## Mn6Sn2C3 [P42/m]
DFT (r2SCAN) results
shear modulus G: 50 GPa
modulus of elasticity in tension: 129 GPa

## Sr3Mg3Te2O12 [Ia-3d]
r2SCAN+rVV10 results
shear modulus G: 62 GPa
modulus of elasticity in tension: 158 GPa

## MoCrAl3Si [Pc]
DFT (r2SCAN) results
shear modulus G: 83 GPa
modulus of elasticity in tension: 206 GPa

## ordered Ca4Mg0.5Cd1.5As2Te3 [No. 164]
r2SCAN+rVV10 results
shear modulus G: 31 GPa
modulus of elasticity in tension: 76 GPa

## CdZn4Be3Se8 [No. 1]
DFT (r2SCAN) results
shear modulus G: 33 GPa
modulus of elasticity in tension: 86 GPa

## Sc3IrV4O16 [No. 12]
r2SCAN+U results
shear modulus G: 49 GPa
modulus of elasticity in tension: 125 GPa

## ordered Hf0.5Zr0.5O2 [No. 4]
DFT (r2SCAN) results
shear modulus G: 112 GPa
modulus of elasticity in tension: 287 GPa

## ordered RhIn0.5Ga0.5 [No. 225]
DFT (r2SCAN) results
shear modulus G: 34 GPa
modulus of elasticity in tension: 96 GPa